First-principles data

VMoC (space group P21212) / DFT (r2SCAN) / E_f: -0.4 eV atom⁻¹
KBa2Nb2MoO9 (space group P-3m1) / DFT (r2SCAN) / E_f: -2.9 eV atom⁻¹
Nb2VGa (space group P42/mmc) / DFT (r2SCAN) / E_f: -0.2 eV atom⁻¹
MoMnSb2 (space group P3m1) / r2SCAN+rVV10 / E_f: -0.1 eV atom⁻¹
BaNiTe3 (space group Cmcm) / DFT (r2SCAN) / E_f: -0.8 eV atom⁻¹
Zn3PtO5 (space group Pmn21) / DFT (r2SCAN) / E_f: -1.3 eV atom⁻¹
Au2RuTe3 (space group P-31m) / r2SCAN+rVV10 / E_f: 0.0 eV atom⁻¹
SrZrO3 (SZO) (space group R-3c) / DFT (r2SCAN) / E_f: -3.6 eV atom⁻¹ [measured: SrZrO3 (Pnma): formation enthalpy -1767.3 kJ/mol (298 K)]
Ag2CuSbO4 (space group P2/c), no spin / r2SCAN+rVV10 / E_f: -0.8 eV atom⁻¹
CaSc2Si2 (space group Pnma) / DFT (r2SCAN) / E_f: -0.6 eV atom⁻¹
InNbO3 (space group R-3) / DFT (r2SCAN) / E_f: -2.3 eV atom⁻¹
Mg3Mo (space group P-3m1) / DFT (r2SCAN) / E_f: 0.3 eV atom⁻¹
Zn3Ti2N4 (space group P21/c) / DFT (r2SCAN) / E_f: -0.9 eV atom⁻¹
Na3TbHfO5 (space group C2/m) / DFT (r2SCAN) / E_f: -2.9 eV atom⁻¹
BeC2 (space group P6/mmm) / DFT (r2SCAN) / E_f: 0.4 eV atom⁻¹
Zn3Be2O5 (space group C2) / DFT (r2SCAN) / E_f: -2.1 eV atom⁻¹
Zr6Ta2NbC2N7 (space group R3m) / DFT (r2SCAN) / E_f: -1.6 eV atom⁻¹
Sr2IrO5 (space group Pnma) / DFT (r2SCAN) / E_f: -2.1 eV atom⁻¹
Zn4CO (space group P1) / DFT (r2SCAN) / E_f: -0.5 eV atom⁻¹
Bi2CoO5 (space group P21) / r2SCAN+U+rVV10 / E_f: -1.3 eV atom⁻¹
Hf2TeO6 (space group P-1) / r2SCAN+rVV10 / E_f: -2.9 eV atom⁻¹
Ba3MoTcO7 (space group Cmcm) / DFT (r2SCAN) / E_f: -2.6 eV atom⁻¹
V12Fe5B2 (space group P4/mbm) / DFT (r2SCAN) / E_f: -0.2 eV atom⁻¹
AlSi3 (space group Pmma) / DFT (r2SCAN) / E_f: 0.0 eV atom⁻¹